Calculated properties

Formula & Case & Functional & Remark & C_Q(¹⁷O) [MHz] \\
\hline
amorphous oxide of Ga and Zn in the atomic ratio 5:1 & O atom (bonded to 3 Ga; 2.19 Å from the defect) at an O vacancy with one H 2.9 Å away (charge -1; as H on metal; the missing O was bonded to 3 Ga; the metals nearest to the vacant site are Ga at 1.6 Å, Ga at 1.6 Å, Ga at 2.1 Å, Ga at 3.4 Å and Ga at 3.4 Å) & HSE06 on r²SCAN geometries & such values missed their lab check; a learned potential made the glass; metals trap two of the electrons & 5.30 \\